PET-OMat-S (machine-learned potential) predicts that P substituting for S in a sheet of TaS2 (1 in 24) has a ΔE_sub of 1.9 eV.

optB88-vdW predicts that a bismuth atom occupying a tellurium lattice site in Ga₂TeSe [R3m] (-1% biaxial strain in the (0001) plane (indexed on the ordered cell), 1 in 7) (remark: doubtful: it includes the strain energy of another functional's geometry) has a ΔE_sub of 1.4 eV.